Calculated properties

BaAlGaO₄ in P1 was studied in SevenNet-0 (machine-learned potential) (remark: doubtful: the cell and its end members may not have kept one structure), where its energy of mixing from BaAl2O4 and BaGa2O4 in the C2 structure equals 5.846 meV/atom. Within DFT-HSE06, ordered BaAl₀.₅Ga₁.₅O₄ in P1 (remark: doubtful: the cell and its end members may not have kept one structure) is found to have an energy of mixing from BaAl2O4 and BaGa2O4 in the C2 structure of 3.781 meV/atom.